## In(101) on In2O3(110) (bixbyite structure)
r2SCAN+rVV10 results
remark: this method failed a lab check: a work of adhesion's change between two substrates
work of separation: 1.26 J/m²
work of adhesion (at most twice the metal's surface energy): 1.03 J/m²
contact angle: 0 degrees

## Fddd Ag2SO4(011) on P213 ZrOS(110)
r2SCAN+rVV10 results
work of separation: 1.26 J/m²
shortest distance across: 2.19 Å
interface dipole: -0.82 eV

## a-Mg0.8La0.2O1.1/GaN
r²SCAN results
remark: a learned potential made the glass
insulator density: 3.925 g/cm³
insulator's optical permittivity: 3.282

## vertical ZrNBr/WS2 heterostructure of monolayers
r2SCAN+rVV10 with HSE06 band edges results
remark: this method failed a lab check: barrier for holes
hole barrier from the lower sheet into the upper: 1.155 eV